rev-vdW-DF2 gives Si2H6* on Br-precovered Mo(110), 6.2 Br nm⁻² (surface cell area 1.12 nm²) (remark: an adsorbed state may be short-lived; only a state on top of the layer, and a chemisorbed one may have been missed; it may split as it lands) a longest Si–H bond in the adsorbed species of 1.50 Å and an intra-adsorbate Si–Si bond length of 2.34 Å.